Simulation summary

Crystal & Theory & Remark & Result \\
\hline
amorphous In68W17Zn15 oxide & r2SCAN with HSE06's shift & a learned potential made the glass & calculated optical gap E$_{opt}$ from Tauc extrapolation 3.15 eV; refractive index (633 nm) 2.107 \\
amorphous In88Si6Zn6 oxide & r2SCAN+rVV10 & a learned potential made the glass & mass per unit volume 6.580 g/cc; tensile modulus 115 GPa; average number of nearest neighbors per cation 5.44; average bond length 2.129 Å; ΔE$_{f}$ -1.86 eV atom⁻¹ \\
melt-quenched amorphous La$_{2}$O$_{3}$-doped TiO$_{2}$ (14.9 mol% La$_{2}$O$_{3}$) & r2SCAN with HSE06's shift & a learned potential made the glass & calculated optical gap E$_{opt}$ from Tauc extrapolation 4.28 eV; refractive index (633 nm) 2.265 \\
a-Fe$_{57}$Ni$_{27}$Ta$_{16}$ & r2SCAN meta-GGA & a learned potential made the glass & mass per unit volume 10.15 g/cc; mean coordination number (MCN) 12.7; average bond length 2.625 Å; ΔE$_{f}$ 0.0554 eV atom⁻¹ \\
amorphous C48Si28N24 at 2.701 g/cm³ & r2SCAN+rVV10 & a learned potential made the glass & tensile modulus 255 GPa; mean coordination number (MCN) 3.39; average bond length 1.686 Å; ΔE$_{f}$ -0.0952 eV atom⁻¹; calculated pressure -0.91 GPa \\
melt-quenched amorphous Te$_{61}$Sb$_{25}$Ga$_{14}$ & r2SCAN with HSE06's shift & a learned potential made the glass; this method failed a lab check: Tauc gap, between like materials & calculated optical gap E$_{opt}$ from Tauc extrapolation 0.872 eV \\
melt-quenched amorphous Si$_{0.69}$Al$_{0.31}$O$_{1.53}$N$_{0.21}$ & r2SCAN meta-GGA & a learned potential made the glass & formation energy E$_{f}$ -2.675 eV atom⁻¹ \\
melt-quenched amorphous In$_{2}$O$_{3}$-SnO$_{2}$-ZrO$_{2}$ (37 mol% In$_{2}$O$_{3}$ and 23.3 mol% ZrO$_{2}$, balance SnO$_{2}$) & r2SCAN+rVV10 & a learned potential made the glass & mass per unit volume 6.457 g/cc; tensile modulus 115 GPa; average number of nearest neighbors per cation 5.82; average bond length 2.130 Å; ΔE$_{f}$ -2.12 eV atom⁻¹ \\